Simulation summary

Within DFT-PBEsol, a neutral Li interstitial in CaB2NbO6 (space group R-3) (40-atom cell) is found to have a mean density of states in a window of roughly ±0.4 eV centred on EF of 0.621 states/eV per atom.
Within DFT-r2SCAN, Ga6AlAsSb6 (space group R3m) is found to have a cell parameter a of 4.299 angstrom and a cell length c of 73.66 angstrom.
Within DFT-HSE06, GaScY (space group Pnma) (remark: doubtful: it includes the strain energy of another functional's geometry) is found to have a ΔEf of -0.6 eV atom⁻¹.
Within TM, a substitutional Cr impurity at the Sn site (next to 6 Se) in Pt3Sn2S3Se7 (space group P3m1) (1 in 6) is found to have a mean density of states in a window of roughly ±0.4 eV centred on EF of 0.195 states/eV per atom, a spin polarization near EF of 11.07 %, a total spin moment per cell of 2.894 μB and a largest on-site spin moment of 2.874 μB.
A substitutional Rh impurity at the Co site in Al2CoFe (space group P4/mmm) (1 in 8) was studied in DFT-PBEsol, where its mean density of states in a window of roughly ±0.4 eV centred on EF equals 0.751 states/eV per atom, its spin polarization near EF equals -36.02 %, its total spin moment per cell equals 3.793 μB and its largest on-site spin moment equals 0.557 μB.
Within DFT-HSE06, the (11-20) surface of Na2LiCoH6 (space group P-3m1) (7.5 Å film) is found to have a slab thickness between the outermost nuclei of 7.136 angstrom and a shortest interatomic distance of 1.539 angstrom.
A neutral Ga vacancy in Ga2Pd3Ba (space group P6/mmm) (36-atom cell, from the pure elements) was studied in DFT-HSE06 (remark: doubtful: it includes the strain energy of another functional's geometry), where its energy of formation equals 1.8 eV.
Zr4N5 (100) (space group I4/m) (14.4 Å film) was studied in DFT (LDA) (remark: doubtful: it includes the strain energy of another functional's geometry), where its surface energy per unit area equals 1.7 J m⁻².
PtTa5 (space group Cmmm) was studied in MACE-MPA-0 (machine-learned potential) (remark: without LO-TO splitting), where its highest phonon wavenumber at q = 0 (without LO–TO splitting) equals 162 1/cm.
Within r²SCAN+rVV10, a neutral Se vacancy (site 5 of 5) in Sn2Zr2S3Se5 (space group P3m1) (36-atom cell) is found to have an avg. 1NN radial relaxation around the defect (+ outward, − inward) of 0.333 angstrom and a largest displacement magnitude among host-lattice atoms of 0.352 angstrom.
Within optB88-vdW, Cu2YLaS2Te2 (space group Pc) is found to have an orientationally averaged effective hole mass (harmonic average) of 0.334 mₑ.
A substitutional Mg impurity at the Al site (site 1 of 4) in Al4InP2As3 (space group Imm2) (1 in 12) was studied in MACE-MPA-0 (machine-learned potential), where its ΔE_sub equals 0.4 eV.
A substitutional Br impurity at the Te site (3-fold site) in Sb4Te3 (space group R-3m) (1 in 12) was studied in MS-PBEl, where its computed energy gap between occupied and unoccupied states equals 0.000 eV.
Within DFT (LDA), a substitutional Zn impurity at the Si site in Co2CaSiGe (space group I4mm) (1 in 5) (remark: doubtful: it includes the strain energy of another functional's geometry) is found to have a ΔE_sub of 1.7 eV.
Within DFT-r2SCAN, a substitutional Na impurity at the Fe site in Ga3Fe (space group P4_2/mnm) (1 in 8) (remark: doubtful) is found to have a ΔE_sub of 3.7 eV.
A neutral Ca vacancy in AlRh3Ca2Si4 (space group P-4m2) (30-atom cell, from the pure elements) was studied in r²SCAN+SOC (remark: doubtful: it includes the strain energy of another functional's geometry), where its energy of formation equals 3.6 eV.